Calculated properties

Calculations on the bond-breaking step (CH3)3CNH2* → CH3C(CH2)(CH3)NH2* + H* on fluorine-precovered ruthenium (0001), 11.8 F nm⁻² (slab area 1.02 × 10⁻¹⁴ cm² per cell) with harmonic transition-state theory on r2SCAN+rVV10//rev-vdW-DF2 (remark: the same calculation in rev-vdW-DF2 missed its lab check on clean surfaces' barriers; the barrier may be too high, as the path starts above the reactants' lowest state; may be too fast, as any rise to the separated fragments isn't counted) yield a log10 k_fwd (s⁻¹) at 200 °C of 0.3, a log10 k_fwd (s⁻¹) at 300 °C of 2.3 and a log10 k_fwd (s⁻¹) at 400 °C of 3.7.